With r2SCAN+rVV10, we obtain for the band of the twist of CH2 bonded to C and N (mixed with the rock of CH3 bonded to C; the lower in wavenumber of 2 such; one mode per cell) at the reacting site before the step O-SiH2(NEt2)* + H2O → O-SiH2(OH)* + HNEt2 (earlier: SiH2(NEt2)2 binds at O-H and loses NEt2 as HNEt2) on amorphous InGaZnO4 with 6.9 OH/nm² (1.2 nm² cell) (remark: not checked against measurements; one small patch, and a learned potential made the glass) a surface-normal component of the infrared intensity per cell of 2.9 km/mol.
With DFT (PBEsol), we obtain for the band of the O-H stretch of OH bonded to C and Hf (one mode per cell) at the reacting site after the step O-HfCl3* + glycol → O-HfCl2(OCH2CH2OH)* + HCl (earlier: HfCl4 binds at O-H and loses Cl as HCl) on Q³ α-cristobalite SiO2(101) surface (4.9 SiOH nm⁻²) (1.6 nm² cell) (remark: not checked against measurements; another conformer than in r2SCAN+rVV10; the product may have lower forms; rough, from few k-points) an infrared intensity per cell, sum of the two in-plane polarizations of 40 km/mol.
Calculations on the band of the N-H stretch of hydrogen-bonded NH2 bonded to Hf and Si (one mode per cell) at the reacting site after the step N-H* + HfCl4 → N-HfCl3* + HCl on β-Si3N4(0001) with 6.0 NH2/nm² and 6.0 NH/nm² (1.5 nm² cell) with DFT (PBEsol) (remark: not checked against measurements; the product may have lower forms) yield a surface-normal component of the infrared intensity per cell of 42 km/mol.
With r2SCAN+rVV10, we obtain for the band of the Ru-O stretch of O bonded to Hf and three Ru (3 modes per cell) at the reacting site after the step Hf(NMe2)4 → Hf(NMe2)3* + NMe2* on Ru(0001), with a quarter layer of O in hcp hollows (2×2) (1.0 nm² cell) (remark: not checked against measurements; the product may have lower forms) a surface-normal component of the infrared intensity per cell of 11 km/mol.
With DFT (PBEsol), we obtain for the band of the Mo-F stretch of F bonded to Mo (the higher in wavenumber of 2 such; one mode per cell) at the reacting site after the step O-H* + MoF6 → O-MoF5* + HF on hydroxyl-terminated α-Al2O3(0001) (15.3 μ-OH/nm²) (1.4 nm² cell) (remark: not checked against measurements; the product may have lower forms; rough, from few k-points) an infrared intensity per cell, sum of the two in-plane polarizations of 41 km/mol.
With DFT (PBEsol), we obtain for the band of the symmetric Si-C stretch of CH3 bonded to Si (one mode per cell) at the reacting site after the step Si-H* + SiMe3(NMe2) → Si-SiMe3* + HNMe2 on 2×1-reconstructed (100) face of silicon with one hydrogen atom chemisorbed on every dimer atom (1.2 nm² cell) (remark: not checked against measurements; the product may have lower forms) a surface-normal component of the infrared intensity per cell of 4.5 km/mol.
Calculations on the band of the C-C stretch of CH bonded to two C and Ru (mixed with the bend of CH bonded to two C and Ru; the higher in wavenumber of 2 such; 2 modes per cell) at the reacting site after the step O-H* + RuCp2 → O-Ru(C5H5)* + CpH on hydroxylated m-HfO2(-111) (2.3 terminal OH and 2.3 μ-OH per nm²) (1.3 nm² cell) with rev-vdW-DF2 (remark: not checked against measurements; the product may have lower forms) yield a surface-normal component of the infrared intensity per cell of 0.3 km/mol.
Calculations on the band of the C-C stretch of CH3 bonded to C (mixed with the N-C stretch of CH2 bonded to C and N; the lower in wavenumber of 2 such; 2 modes per cell) at the reacting site after the step Si-H* + Hf(NEtMe)4 → Si-Hf(NEtMe)3* + HNEtMe on Si0.5Ge0.5(100)-(2×1), with one H on each dimer atom (1.2 nm² cell) with DFT (PBEsol) (remark: not checked against measurements; one random arrangement of the alloy; the product may have lower forms; rough, from few k-points) yield an infrared intensity per cell, sum of the two in-plane polarizations of 82 km/mol.